Simulation summary

Task: estimate the r2SCAN+rVV10 result for a (101̄0)-oriented surface of NiCoGe (space group P6̄2m, no. 189) (17.1 Å slab).
Answer: average DOS within approximately ±0.2 eV of the Fermi level 0.651 states/eV per atom, DOS spin polarization near E_F -42.19 % and largest single-site spin moment (m_max) 1.701 μ_B

Task: estimate the GGA-PBEsol result for a (112̄0)-oriented surface of Sn₂Ca (space group R3̄m, no. 166) (11.1 Å slab).
Answer: average DOS within approximately ±0.2 eV of the Fermi level 0.676 states/eV per atom

Q: What does GGA-PBEsol give for a (110)-oriented surface of NiNbTa (space group Fmmm, no. 69) (4.2 Å slab)?
A: The average DOS within approximately ±0.2 eV of the Fermi level is 1.304 states/eV per atom.

Task: estimate the DFT-LDA result for the (001) surface of YAu4 (space group C2/m) (9.4 Å film).
Answer: average DOS within approximately ±0.2 eV of the Fermi level 0.344 states/eV per atom

Q: What does GGA-PBEsol give for a (100)-oriented surface of NiTaP (space group Pnma, no. 62) (9.1 Å slab)?
A: The average DOS within approximately ±0.2 eV of the Fermi level is 0.595 states/eV per atom.

Q: What does GGA-PBEsol give for a (111)-oriented surface of Sn₂Sc₆O (space group Fm3̄m, no. 225) (20.5 Å slab)?
A: The average DOS within approximately ±0.2 eV of the Fermi level is 1.252 states/eV per atom.

Q: What does GGA-PBEsol give for a (001)-oriented surface of K₂IrBr₆ (potassium hexabromoiridate(IV)) (space group C2/m, no. 12) (5.9 Å slab)?
A: The average DOS within approximately ±0.2 eV of the Fermi level is 0.726 states/eV per atom, the DOS spin polarization near E_F is -70.09 % and the largest single-site spin moment (m_max) is 0.546 μ_B.

Q: What does GGA-PBEsol give for a (101̄1)-oriented surface of Co₆LiGe₆ (space group P6/mmm, no. 191) (11.2 Å slab)?
A: The average DOS within approximately ±0.2 eV of the Fermi level is 0.698 states/eV per atom.

Q: What does r²SCAN give for W₂TaB₄ (space group Immm, no. 71)?
A: The average DOS within approximately ±0.2 eV of the Fermi level is 0.290 states/eV per atom.

Task: estimate the GGA-PBEsol result for Zn₄PtHf₅ (space group P4/mmm, no. 123).
Answer: average DOS within approximately ±0.2 eV of the Fermi level 0.538 states/eV per atom

Task: estimate the vdW-DF result for InCo₂Nb₂ (space group P4/mbm, no. 127).
Answer: average DOS within approximately ±0.2 eV of the Fermi level 0.739 states/eV per atom

Task: estimate the PBEsol+SOC result for AlRuMnTi (space group F4̄3m, no. 216).
Answer: average DOS within approximately ±0.2 eV of the Fermi level 1.012 states/eV per atom, largest single-site spin moment (m_max) 1.986 μ_B and maximum magnitude of the site-projected orbital moment 0.073 μ_B

Q: What does SCAN+rVV10 give for a (110)-oriented surface of SnGaIrCa (space group Cmc2₁, no. 36) (11.8 Å slab) (remark: doubtful)?
A: The average DOS within approximately ±0.2 eV of the Fermi level is 0.419 states/eV per atom.

Q: What does GGA-PBEsol give for a (0001)-oriented surface of Sn₄CuPd₂ (space group R3̄m, no. 166) (9.0 Å slab)?
A: The average DOS within approximately ±0.2 eV of the Fermi level is 0.625 states/eV per atom.

Task: estimate the HSE result for Zr3Fe2Ir (space group P4/mmm).
Answer: average DOS within approximately ±0.2 eV of the Fermi level 0.473 states/eV per atom, DOS spin polarization near E_F -24.43 % and largest single-site spin moment (m_max) 2.636 μ_B

Q: What does r²SCAN give for a (100)-oriented surface of Cu₂Pd₅Sb (space group I4/mmm, no. 139) (4.0 Å slab) (remark: doubtful)?
A: The average DOS within approximately ±0.2 eV of the Fermi level is 0.606 states/eV per atom.